Task: estimate the RPBE//rev-vdW-DF2 result for an adlayer of Cp on Sc/Si-terminated ScSi(010) (axes c < a < b) (1.6 nm² cell) (remark: not checked against measurements; at best metastable in rev-vdW-DF2; a forced packing, past saturation; lies above a mixture of thinner and denser layers in rev-vdW-DF2).
Answer: mean formation energy per adsorbate at 6.3 per nm², against CH4(g) and H2(g) 7.77 eV

Task: estimate the r²SCAN+rVV10//rev-vdW-DF2 result for C2H5 adsorbed on Ru(10-11) (periodic surface cell of 0.93 square nanometres).
Answer: mean formation energy per adsorbate at 7.6 per nm², against CH4(g) and H2(g) 1.08 eV, mean formation energy per adsorbate at 8.6 per nm², against CH4(g) and H2(g) 1.32 eV and mean formation energy per adsorbate at 9.7 per nm², against CH4(g) and H2(g) 1.57 eV

Task: estimate the RPBE//rev-vdW-DF2 result for an adlayer of CHC on Si-terminated NbSi2(10-12) (1.53 nm² cell) (remark: not checked against measurements; the surface itself rearranges; at best metastable in rev-vdW-DF2; lies above a mixture of thinner and denser layers in rev-vdW-DF2).
Answer: mean formation energy per adsorbate at 11.7 per nm², against CH4(g) and H2(g) 4.08 eV

Task: estimate the optB88-vdW//rev-vdW-DF2 result for an adlayer of NH on Si-terminated NiSi2(111) (1.15 nm² cell) (remark: not checked against measurements; the surface itself rearranges; at best metastable in rev-vdW-DF2).
Answer: mean formation energy per adsorbate at 9.5 per nm², against NH3(g) and H2(g) -0.09 eV and mean formation energy per adsorbate at 13.0 per nm², against NH3(g) and H2(g) 0.12 eV

Q: What does RPBE//rev-vdW-DF2 give for an adlayer of MoCp on Mo/Si-terminated tetragonal MoSi2(110) (periodic surface cell of 1.25 square nanometres) (remark: not checked against measurements)?
A: The E_f per adsorbate at 0.8 nm⁻² (average, referenced to Mo(s), CH4(g) and H2(g)) is 6.19 eV, the E_f per adsorbate at 2.4 nm⁻² (average, referenced to Mo(s), CH4(g) and H2(g)) is 6.15 eV, the E_f per adsorbate at 4.8 nm⁻² (average, referenced to Mo(s), CH4(g) and H2(g)) is 7.52 eV and the E_f per adsorbate at 5.6 nm⁻² (average, referenced to Mo(s), CH4(g) and H2(g)) is 7.99 eV.

Q: What does r²SCAN+rVV10//rev-vdW-DF2 give for an overlayer of O atoms on the mixed Ni/Si termination of NiSi(010) (axes chosen so that b < a < c) (periodic surface cell of 1.16 square nanometres) (remark: not checked against measurements; may be too high, as it was run without spin)?
A: The mean energy of formation per adsorbate from O2(g) at 0.9 per nm² is -3.82 eV and the mean energy of formation per adsorbate from O2(g) at 3.5 per nm² is -3.82 eV.

Q: What does r²SCAN+rVV10//rev-vdW-DF2 give for an overlayer of SiH3 on Si-terminated C54-phase TiSi2(111) (periodic surface cell of 1.36 square nanometres) (remark: not checked against measurements; the surface itself rearranges; lies above a mixture of thinner and denser layers in rev-vdW-DF2)?
A: The mean formation energy per adsorbate at 7.3 per nm², against SiH4(g) and H2(g) is -0.29 eV.

Task: estimate the optB88-vdW//rev-vdW-DF2 result for an adlayer of Me-amd on Al/Co-terminated CoAl(110) (1.6 nm² cell, Me-amd: N,N'-dimethylacetamidinate) (remark: not checked against measurements; the program warned about an electronic state).
Answer: mean formation energy per adsorbate at 1.3 per nm², referenced to CH4(g), NH3(g) and H2(g) 2.72 eV

Task: estimate the r²SCAN+rVV10//rev-vdW-DF2 result for an adlayer of acac on Ru/Si-terminated CsCl-type RuSi(110) (1.7 nm² cell, acac: acetylacetonate) (remark: not checked against measurements).
Answer: mean formation energy per adsorbate at 4.1 per nm², referenced to CH4(g), H2O(g) and H2(g) 5.71 eV

Task: estimate the r²SCAN+rVV10//rev-vdW-DF2 result for adsorbed layer of O atoms on Al-terminated Al3Ti(110) (periodic surface cell of 1.4 square nanometres) (remark: not checked against measurements; the surface itself rearranges; lies above a mixture of thinner and denser layers in rev-vdW-DF2; may be too high, as it was run without spin; may be far too high, as forms that rebuild the surface were set aside).
Answer: mean energy of formation per adsorbate from O2(g) at 12.9 per nm² -4.52 eV, mean energy of formation per adsorbate from O2(g) at 15.0 per nm² -4.53 eV and mean energy of formation per adsorbate from O2(g) at 17.1 per nm² -4.57 eV

Task: estimate the optB88-vdW//rev-vdW-DF2 result for adsorbed CH3C on the Si/Ti-terminated (0001) surface of Ti5Si3 (periodic surface cell of 1.44 square nanometres) (remark: not checked against measurements; at best metastable in rev-vdW-DF2; a forced packing, past saturation; its magnetic state may differ from rev-vdW-DF2's; the program warned about an electronic state).
Answer: mean formation energy per adsorbate at 9.7 per nm², against CH4(g) and H2(g) 1.99 eV

Task: estimate the RPBE//rev-vdW-DF2 result for an adlayer of CH3CH(CH2)CH3 on Al-terminated θ-CuAl2(001) (1.46 nm² cell) (remark: not checked against measurements; the surface itself rearranges).
Answer: mean formation energy per adsorbate at 3.4 per nm², against CH4(g) and H2(g) 3.11 eV, mean formation energy per adsorbate at 4.1 per nm², against CH4(g) and H2(g) 3.21 eV, mean formation energy per adsorbate at 4.8 per nm², against CH4(g) and H2(g) 3.58 eV and mean formation energy per adsorbate at 5.5 per nm², against CH4(g) and H2(g) 3.93 eV

Q: What does r²SCAN+rVV10//rev-vdW-DF2 give for an adlayer of NH on Pt(111) (1.29 nm² cell) (remark: the surface itself rearranges; at best metastable in rev-vdW-DF2)?
A: The mean formation energy per adsorbate at 14.0 per nm², against NH3(g) and H2(g) is 1.72 eV.

Task: estimate the optB88-vdW//rev-vdW-DF2 result for adsorbed layer of Co atoms on Si-terminated CoSi2(111) (periodic surface cell of 1.12 square nanometres) (remark: not checked against measurements; the surface itself rearranges).
Answer: average formation energy per adsorbate with respect to solid Co, 23.3 adsorbates/nm² 0.28 eV

Task: estimate the RPBE//rev-vdW-DF2 result for δ-Ni2Si(100) slab (cell axes b < a < c) with Ni termination and a CH3O adsorbate layer (periodic surface cell of 1.05 square nanometres) (remark: not checked against measurements; the surface itself rearranges; at best metastable in rev-vdW-DF2).
Answer: mean formation energy per adsorbate at 11.5 per nm², referenced to CH4(g), H2O(g) and H2(g) 2.12 eV

Q: What does r²SCAN+rVV10//rev-vdW-DF2 give for CH adsorbed on Ir(211) (periodic surface cell of 1.09 square nanometres)?
A: The mean formation energy per adsorbate at 0.9 per nm², against CH4(g) and H2(g) is 0.45 eV, the mean formation energy per adsorbate at 3.7 per nm², against CH4(g) and H2(g) is 0.49 eV, the mean formation energy per adsorbate at 5.5 per nm², against CH4(g) and H2(g) is 0.53 eV, the mean formation energy per adsorbate at 7.3 per nm², against CH4(g) and H2(g) is 0.63 eV, the mean formation energy per adsorbate at 9.1 per nm², against CH4(g) and H2(g) is 0.76 eV and the mean formation energy per adsorbate at 11.0 per nm², against CH4(g) and H2(g) is 0.89 eV.